First-principles data

Si, Fe in an interstitial position, charge 0, spin 1, about Td symmetry, nucleus: Si with 4 Si at 2.34 to 2.36 Å, 4.74 Å from the atom with the most spin, mean of 4 alike
functional: DD-PBE0 on HSE06 geometries
site spin magnetisation (Voronoi-cell integration): 0.001 electrons

monoclinic HfO₂, defect pair of Si replacing Hf and N replacing O, charge 0, spin 1/2, on the O site with 4 Hf at a mean 2.20 Å, about C1 symmetry, nucleus: Hf with 6 O at 2.01 to 2.30 Å and 1 N at 2.38 Å, 2.38 Å from the atom with the most spin
functional: HSE06
remark: this charge is never the stable one
site spin magnetisation (Voronoi-cell integration): 0.001 electrons
d-orbital spin population in the atom's PAW sphere: -0.002 electrons